- non-crystalline InGaZnO₄, O atom (bonded to 1 In, 1 Ga and 2 Zn; to 1 In, 1 Ga and 1 Zn without the defect; 3.06 Å from the defect) at interstitial H (charge -1; as a hydroxyl; nearest metals Zn at 2.4 Å, Ga at 2.5 Å, Ga at 2.7 Å, Zn at 2.9 Å and Zn at 2.9 Å): r2SCAN (remark: not checked against measurements; a learned potential made the glass; it may ionize in a larger cell; metals trap two of the electrons, and in HSE06 such forms are almost never as stable as charge +1; without the cell's charged background, about 0.2 eV higher per unit of positive charge; with the core hole its sign may differ) initial-state O 1s core-level shift (CLS) from the mean O binding energy in the defect-free film 0.49 eV, defect-induced initial-state shift in the O 1s binding energy of the same atom 0.22 eV
- amorphous indium gallium zinc oxide with an atomic ratio of In:Ga:Zn = 2:1:1, O atom (bonded to 2 In and 1 Zn; 3.80 Å from the defect) at an O vacancy (charge +2; the missing O was bonded to 2 In and 2 Zn; nearest metals Zn at 1.8 Å, Zn at 2.1 Å, In at 2.3 Å, In at 2.7 Å and Ga at 3.3 Å): r2SCAN (remark: not checked against measurements; a learned potential made the glass; includes a lasting rearrangement of the glass; without the cell's charged background, about 0.2 eV higher per unit of positive charge; with the core hole its sign may differ) initial-state O 1s core-level shift (CLS) from the mean O binding energy in the defect-free film -0.40 eV, defect-induced initial-state shift in the O 1s binding energy of the same atom 0.07 eV
- amorphous indium-gallium oxide (3:1 In:Ga), O atom (bonded to 4 In; 2.75 Å from the defect) at an O vacancy (charge +2; the missing O was bonded to 4 In; nearest metals In at 2.3 Å, In at 2.3 Å, In at 2.5 Å, In at 3.0 Å and In at 3.2 Å): r2SCAN (remark: not checked against measurements; a learned potential made the glass; includes a lasting rearrangement of the glass; without the cell's charged background, about 0.2 eV higher per unit of positive charge; with the core hole its sign may differ) initial-state O 1s core-level shift (CLS) from the mean O binding energy in the defect-free film -0.01 eV, defect-induced initial-state shift in the O 1s binding energy of the same atom 0.26 eV
- amorphous indium gallium zinc oxide with an atomic ratio of In:Ga:Zn = 1:3:2, O atom (bonded to 2 Ga and 1 Zn; 3.70 Å from the defect) at interstitial H (charge -1; as a hydroxyl; nearest metals Zn at 2.5 Å, In at 2.7 Å, Ga at 2.8 Å, In at 2.8 Å and In at 3.0 Å): r2SCAN (remark: not checked against measurements; a learned potential made the glass; metals trap two of the electrons, and in HSE06 such forms are almost never as stable as charge +1; includes a lasting rearrangement of the glass; without the cell's charged background, about 0.2 eV higher per unit of positive charge; with the core hole its sign may differ) initial-state O 1s core-level shift (CLS) from the mean O binding energy in the defect-free film 0.03 eV, defect-induced initial-state shift in the O 1s binding energy of the same atom 0.00 eV
- amorphous indium gallium zinc oxide with an atomic ratio of In:Ga:Zn = 2:1:2, O atom (bonded to 1 In and 2 Ga; 3.26 Å from the defect) at an O vacancy holding two H (charge +2; as one H on metal and a hydroxyl; the missing O was bonded to 2 In, 1 Ga and 1 Zn; nearest metals Zn at 1.9 Å, In at 2.2 Å, Ga at 2.4 Å, In at 2.6 Å and Zn at 3.2 Å): r2SCAN (remark: not checked against measurements; a learned potential made the glass; without the cell's charged background, about 0.2 eV higher per unit of positive charge; with the core hole its sign may differ) initial-state O 1s core-level shift (CLS) from the mean O binding energy in the defect-free film 0.24 eV, defect-induced initial-state shift in the O 1s binding energy of the same atom 0.09 eV
- amorphous indium gallium zinc oxide with an atomic ratio of In:Ga:Zn = 3:1:2, O atom (bonded to 1 Ga and 2 Zn; 3.75 Å from the defect) at interstitial H (charge -1; as a hydroxyl; nearest metals Zn at 2.3 Å, In at 2.4 Å, In at 2.7 Å, In at 2.8 Å and In at 3.0 Å): r2SCAN (remark: not checked against measurements; a learned potential made the glass; metals trap two of the electrons, and in HSE06 such forms are almost never as stable as charge +1; includes a lasting rearrangement of the glass; without the cell's charged background, about 0.2 eV higher per unit of positive charge; with the core hole its sign may differ) initial-state O 1s core-level shift (CLS) from the mean O binding energy in the defect-free film 0.10 eV, defect-induced initial-state shift in the O 1s binding energy of the same atom -0.25 eV
- amorphous indium gallium zinc oxide with an atomic ratio of In:Ga:Zn = 1:3:6, O atom (bonded to 2 Ga and 1 Zn; 3.31 Å from the defect) at an O vacancy (charge +2; the missing O was bonded to 1 Ga and 3 Zn; nearest metals Zn at 2.0 Å, Zn at 2.5 Å, Zn at 2.7 Å, Ga at 2.8 Å and Ga at 3.1 Å): r2SCAN (remark: not checked against measurements; a learned potential made the glass; includes a lasting rearrangement of the glass; without the cell's charged background, about 0.2 eV higher per unit of positive charge; with the core hole its sign may differ) initial-state O 1s core-level shift (CLS) from the mean O binding energy in the defect-free film -0.14 eV, defect-induced initial-state shift in the O 1s binding energy of the same atom -0.06 eV
- amorphous indium-zinc oxide (1:3 In:Zn), O atom (bonded to 2 In and 2 Zn; to 2 In and 3 Zn without the defect; 2.79 Å from the defect) at an O vacancy holding one H (charge -1; as H on metal; the missing O was bonded to 2 In and 2 Zn; nearest metals Zn at 1.8 Å, In at 2.0 Å, In at 2.3 Å, Zn at 2.4 Å and Zn at 3.3 Å): r2SCAN (remark: not checked against measurements; a learned potential made the glass; it may ionize in a larger cell; metals trap two of the electrons, and in HSE06 such forms are almost never as stable as charge +1; without the cell's charged background, about 0.2 eV higher per unit of positive charge; with the core hole its sign may differ) initial-state O 1s core-level shift (CLS) from the mean O binding energy in the defect-free film -0.21 eV, defect-induced initial-state shift in the O 1s binding energy of the same atom -0.50 eV
- amorphous indium-gallium oxide (1:1 In:Ga), O atom (bonded to 4 In; 2.81 Å from the defect) at an O vacancy holding two H (charge +2; as one H on metal and a hydroxyl; the missing O was bonded to 1 In and 2 Ga; nearest metals Ga at 1.6 Å, In at 2.1 Å, Ga at 2.7 Å, Ga at 3.0 Å and In at 3.2 Å): r2SCAN (remark: not checked against measurements; a learned potential made the glass; without the cell's charged background, about 0.2 eV higher per unit of positive charge; with the core hole its sign may differ) initial-state O 1s core-level shift (CLS) from the mean O binding energy in the defect-free film 0.43 eV, defect-induced initial-state shift in the O 1s binding energy of the same atom 0.08 eV
- amorphous In-Ga-Zn oxide (In:Ga:Zn = 3:2:1), O atom (neighbours Ga at 1.82 Å (which has 4 O), Ga at 1.93 Å (4 O), In at 2.08 Å (5 O); 2.7 Å from the defect) at an O vacancy (charge +2; the missing O was bonded to 2 In and 1 Ga; nearest metals In at 2.0 Å, In at 2.4 Å, Ga at 2.6 Å, Ga at 3.0 Å and Ga at 3.4 Å): r2SCAN (remark: not checked against measurements; a learned potential made the glass; without the cell's charged background, about 0.2 eV higher per unit of positive charge; with the core hole its sign may differ) initial-state O 1s core-level shift (CLS) from the mean O binding energy in the defect-free film 0.56 eV, defect-induced initial-state shift in the O 1s binding energy of the same atom 0.35 eV
- amorphous indium gallium zinc oxide with an atomic ratio of In:Ga:Zn = 2:2:1, O atom (bonded to 3 In and 1 Zn; 3.62 Å from the defect) at interstitial H (charge +1; as a hydroxyl; nearest metals Ga at 2.5 Å, In at 2.7 Å, Ga at 2.8 Å, Zn at 2.8 Å and In at 2.9 Å): r2SCAN (remark: not checked against measurements; a learned potential made the glass; without the cell's charged background, about 0.2 eV higher per unit of positive charge; with the core hole its sign may differ) initial-state O 1s core-level shift (CLS) from the mean O binding energy in the defect-free film 0.30 eV, defect-induced initial-state shift in the O 1s binding energy of the same atom 0.16 eV
- amorphous indium gallium zinc oxide with an atomic ratio of In:Ga:Zn = 5:1:3, O atom (bonded to 1 Ga and 3 Zn; to 1 Ga and 2 Zn without the defect; 2.38 Å from the defect) at interstitial H (charge -1; as H on metal; nearest metals Zn at 1.7 Å, Ga at 1.7 Å, Zn at 2.8 Å, Zn at 2.9 Å and Ga at 3.1 Å): r2SCAN (remark: not checked against measurements; a learned potential made the glass; usually not the lowest form at this charge; includes a lasting rearrangement of the glass; without the cell's charged background, about 0.2 eV higher per unit of positive charge; with the core hole its sign may differ) initial-state O 1s core-level shift (CLS) from the mean O binding energy in the defect-free film -0.43 eV, defect-induced initial-state shift in the O 1s binding energy of the same atom 0.20 eV